DFT results

With r2SCAN + transition-state theory with r2SCAN vibrations, we obtain for interstitial Ca in Al2Ca in Fd-3m (remark: this method missed its lab check on diffusion in compounds; its lowest form is Ca on Al's site plus Al interstitial; a lower path may exist) a log₁₀ of the defect's own diffusivity (cm²/s, not multiplied by defect concentration) at 300 °C of -11.6.
With RPBE + transition-state theory with r2SCAN vibrations, we obtain for substitutional Si on the Mo sublattice paired with a single Mo vacancy in Mo5Si3 in I4/mcm (remark: the same calculation in r2SCAN missed its lab check on diffusion in compounds; a lower path may exist) a log10 of the basal-plane defect diffusion coefficient in cm²/s at 300 °C of -34.1.
Calculations on aluminum–yttrium divacancy in Al2Y in Fd-3m with r2SCAN + transition-state theory with r2SCAN vibrations (remark: this method missed its lab check on diffusion in compounds) yield a log₁₀ of the defect's own diffusivity (cm²/s, not multiplied by defect concentration) at 300 °C of -10.4.
With PBEsol + transition-state theory with r2SCAN vibrations, we obtain for substitutional Ti on the Si sublattice paired with a single Si vacancy in TiSi in Pnma (remark: the same calculation in r2SCAN missed its lab check on diffusion in compounds; a lower path may exist) a base-10 logarithm of the c-axis defect diffusivity in cm²/s at 300 °C of -27.2.
With RPBE + transition-state theory with r2SCAN vibrations, we obtain for the Ti adatom on (001)-oriented C49 TiSi2 with a mixed Si/Ti outermost layer (unreconstructed surface) (remark: the same calculation in r2SCAN missed its lab check on pure metals' adatoms; its lowest form is Ti on Si's site plus Si adatom; uses lower magnetic states in which it wasn't relaxed; this ideal face wouldn't be stable in equilibrium) a lg D_defect (D in cm²/s, 300 °C, along [100]) of -12.7, a log10 of the surface-layer thickness–diffusivity product for mass transport (δD, cm^3 s^-1), 100 °C, along [100], at exact stoichiometry of -45.0, a log10 of the surface-layer thickness–diffusivity product for mass transport (δD, cm^3 s^-1), 300 °C, along [100], at exact stoichiometry of -32.4 and a log10 of the surface-layer thickness–diffusivity product for mass transport (δD, cm^3 s^-1), 400 °C, along [100], at exact stoichiometry of -28.9.
With RPBE + transition-state theory with r2SCAN vibrations, we obtain for an extra Si atom adsorbed on the terminating Si layer of MnP-type NiSi(101) (surface atoms displaced to the lowest-energy structure found in the as-cut cell) (remark: the same calculation in r2SCAN missed its lab check on pure metals' adatoms; a lower path may exist; this form of the face wouldn't be stable in equilibrium) a log10 of the defect diffusivity perpendicular to [010] in cm²/s at 300 °C of -8.7.
With r2SCAN + transition-state theory with r2SCAN vibrations, we obtain for the Al vacancy on Al-terminated θ-CuAl2(001) (bulk-terminated, minimum-surface-energy termination) (remark: this method missed its lab check on pure metals' adatoms) a decimal logarithm of the defect diffusivity in cm²/s at 300 °C of -7.5, a log10 of the mass-transfer surface diffusivity δs·Ds in cm^3/s at 100 °C, stoichiometric composition of -27.5, a log10 of the mass-transfer surface diffusivity δs·Ds in cm^3/s at 300 °C, stoichiometric composition of -21.2 and a log10 of the mass-transfer surface diffusivity δs·Ds in cm^3/s at 400 °C, stoichiometric composition of -19.5.
Calculations on Rh on Si's site paired with one Si vacancy in Rh2Si in Pnma with RPBE + transition-state theory with r2SCAN vibrations (remark: the same calculation in r2SCAN missed its lab check on diffusion in compounds; a lower path may exist) yield a lg D of the migrating defect in the [100] direction (a axis), D in cm² s⁻¹, 300 °C of -22.2.
Calculations on interstitial Sc in ScSi in Cmcm with RPBE + transition-state theory with r2SCAN vibrations (remark: the same calculation in r2SCAN missed its lab check on diffusion in compounds) yield a base-10 logarithm of the c-axis defect diffusivity in cm²/s at 300 °C of -8.8.
With RPBE + transition-state theory with r2SCAN vibrations, we obtain for interstitial Al in HfAl in Cmcm (remark: the same calculation in r2SCAN missed its lab check on diffusion in compounds) a base-10 logarithm of the c-axis defect diffusivity in cm²/s at 300 °C of -13.1.
With RPBE + transition-state theory with r2SCAN vibrations, we obtain for interstitial Pd in Pd2Al3 in P-3m1 (remark: the same calculation in r2SCAN missed its lab check on diffusion in compounds; a lower path may exist) a base-10 logarithm of the c-axis defect diffusivity in cm²/s at 300 °C of -35.1.
With r2SCAN + transition-state theory with r2SCAN vibrations, we obtain for the Al adatom on Al/Ta-terminated D022 Al3Ta(112) (unreconstructed surface) (remark: this method missed its lab check on pure metals' adatoms; uses lower magnetic states in which it wasn't relaxed) a log10 of the defect diffusivity perpendicular to [11-1] in cm²/s at 300 °C of -6.3, a log10(δD_s / cm³ s⁻¹) at 100 °C across [11-1], stoichiometric crystal of -24.7, a log10(δD_s / cm³ s⁻¹) at 300 °C across [11-1], stoichiometric crystal of -19.5 and a log10(δD_s / cm³ s⁻¹) at 400 °C across [11-1], stoichiometric crystal of -18.1.